DFT results

Al2 Ca1 Ga1, (001) thin film, about 11 Å thick (on the ordered crystal's own axes), with Sn for the outermost Al by DFT-r2SCAN (remark: doubtful) => density of states within about 0.2 eV of the Fermi level 0.335 states/eV per atom
Cr1 Zn3 Zr4(110) surface in P4/mmm, 11.6 Å film by HISS (remark: doubtful) => work function 4.17 eV
Cl6 Ge1 Tl1 V1 in P312 by PET-OMat-S (machine-learned potential) => bulk modulus 17 GPa
V6IrRh3 in Amm2 by DFT-PBEsol => density of states within about 0.4 eV of the Fermi level 1.024 states/eV per atom, energy of mixing from V3Rh2 and V3Ir2 in the I4/mmm structure -2.457 meV/atom
B2 Ni3 Pt2 in C2/m, neutral vacant nickel site (4-fold site), 35-atom cell, from the pure elements by DFT-HSE06 (remark: doubtful: it includes the strain energy of another functional's geometry) => defect formation energy 0.86 eV
Mo2 S5 Se1 Ti1 in Cm by EV93 (remark: doubtful: the gap is so narrow that the bands may be crossed or inverted) => calculated smallest direct gap 0.216 eV
K2LiGaAs2 in Cmce, Zn substituting for Ga, 1 in 4 by r2SCAN+rVV10 => substitution energy 0.84 eV
Al2 Cu1 Pt3 in P4/mmm by MACE-MPA-0 (machine-learned potential) => bulk modulus 182 GPa